RPBE//rev-vdW-DF2 predicts that the reaction Ni(acac)* → Ni(CH3C(O)CC(CH3)O)* + H* on Al/Ni-terminated NiAl(110) (acac: acetylacetonate) (remark: the barrier may be too low, as DFT didn't follow the whole path) has a transition-state energy relative to the adsorbed reactant of 1.14 eV.

optB88-vdW//rev-vdW-DF2 gives OH* → H* + O* on O-precovered Ru(0001) (11.8 O atoms/nm²) (periodic surface cell of 1.02 square nanometres) (remark: the same calculation in rev-vdW-DF2 missed its lab check on clean surfaces' barriers; the layer rearranges into a higher form than its reference, and a lower one may exist) a transition-state energy relative to the adsorbed reactant of 1.42 eV, a transition-state energy relative to the separately adsorbed products of 0.92 eV and a transition-state energy relative to that on the clean surface, both referenced to the gas phase of 0.99 eV.